Formula	Case	Method	Remark	Thermochemical threshold at 0 K [eV]
gas-phase reaction e + IrO2(OH) → OH⁺ + IrO2 + 2e	-	r2SCAN-D4//ωB97X-D3(BJ)	not checked against measurements	16.86
the gas-phase dissociative ionization e⁻ + AlF(OH)2 → Al(OH)2 + F⁺ + 2 e⁻	-	PBE0-D3(BJ)//ωB97X-D3(BJ)	not checked against measurements	23.90
electron-induced dipolar dissociation (DD) of an isolated TeCl molecule into Te⁺ and Cl⁻	-	ωB97M-V//ωB97X-D3(BJ)	not checked against measurements	8.06
gas-phase dissociative electron attachment e⁻ + Fe(C4H6) → Fe⁻ + 1,3-C4H6	ligand: butadiene	B2GP-PLYP-D3(BJ)//ωB97X-D3(BJ)	not checked against measurements	0.57